Computed values

When rubidium iodate (RbIO3) (Pmn21) is calculated with GGA-PBEsol, the relative permittivity εr (electronic contribution, averaged over directions) is 3.930 and the directionally averaged long-wavelength refractive index is 1.982.
When HgBe4S5 (I-4m2) is calculated with GAM, the relative permittivity εr (electronic contribution, averaged over directions) is 5.656, the directionally averaged long-wavelength refractive index is 2.378 and the optical birefringence (extraordinary minus ordinary) is 0.062.
We ran GGA-PBEsol on Al5As3Sb2 (I-4m2) (remark: doubtful) and found that its relative permittivity εr (electronic contribution, averaged over directions) is 10.69, its directionally averaged lattice thermal conductivity κL at 300 K is 25.23 W m-1 K-1, its phonon thermal conductivity perpendicular to the c-axis at 300 K is 29.78 W m-1 K-1, its isotropic average of the lattice thermal conductivity tensor at 300 K in the absence of isotopic disorder is 25.45 W m-1 K-1 and its directionally averaged long-wavelength refractive index is 3.269.
We ran r²SCAN+D3(BJ)-ATM on indium orthotantalate (InTaO4) (P21/c) and found that its relative permittivity εr (electronic contribution, averaged over directions) is 4.633 and its directionally averaged long-wavelength refractive index is 2.153.